{"formula": "TaMoS4", "sg": "Pm", "xc": "PBE+D3(BJ)", "mean distance from the Ta site to its 6 nearest neighbours [Å]": 2.447}
{"formula": "NbTa3O8", "sg": "C2/m", "xc": "GGA-PBEsol", "mean distance from the Ta site to its 6 nearest neighbours [Å]": 2.040}
{"formula": "Nb3TaO8", "sg": "Cmmm", "case": "on the lattice of Nb3VO8", "xc": "r²SCAN", "remark": "doubtful", "mean distance from the Ta site to its 6 nearest neighbours [Å]": 1.993}
{"formula": "Sr2HfTaO6", "sg": "C2/m", "xc": "GGA-PBE", "mean distance from the Ta site to its 6 nearest neighbours [Å]": 2.034}
{"formula": "Zr2Ta2WRe", "sg": "C2/m", "xc": "GGA-PBEsol", "mean distance from the Ta site to its 6 nearest neighbours [Å]": 2.723}
{"formula": "TaPtSe2Te2", "sg": "Pm", "xc": "PBE+D3(BJ)", "mean distance from the Ta site to its 6 nearest neighbours [Å]": 2.699}
{"formula": "Hf2WTaO8", "sg": "Cmmm", "xc": "LDA", "remark": "doubtful", "mean distance from the Ta site to its 6 nearest neighbours [Å]": 2.027}
{"formula": "ZrTaSe2Te2", "sg": "P2/m", "xc": "GGA-PBEsol", "mean distance from the Ta site to its 6 nearest neighbours [Å]": 2.665}
{"formula": "Ta3WO8", "sg": "P2/m", "xc": "GGA-PBEsol", "mean distance from the Ta site to its 6 nearest neighbours [Å]": 2.043}
{"formula": "Ta3Te5Se", "sg": "Cm", "xc": "GGA-PBE", "mean distance from the Ta site to its 6 nearest neighbours [Å]": 2.777}
{"formula": "Zr4Ta3N7", "sg": "C2/m", "xc": "GGA-PBEsol", "mean distance from the Ta site to its 6 nearest neighbours [Å]": 2.214}
{"formula": "ScTaCl8", "sg": "P2", "xc": "PBE+D3(BJ)", "mean distance from the Ta site to its 6 nearest neighbours [Å]": 2.378}